We ran GGA-PBEsol on trigonal CoRu [P3m1, No. 156] (+0.8% axial strain in the [0001] direction) and found that its density of states within about 0.2 eV of the Fermi level is 1.033 states/eV per atom, its spin polarisation near the Fermi level is -11.03 %, its largest spin moment on one atom is 1.417 μB, its energy relative to the unstrained cell is 0.987 meV/atom and its uniaxial stress, positive in tension is 3.440 GPa.
When tetragonal O₅VW [I4mm, No. 107] (at p = 2.5 GPa) is calculated with r²SCAN, the density of states within about 0.2 eV of the Fermi level is 0.310 states/eV per atom.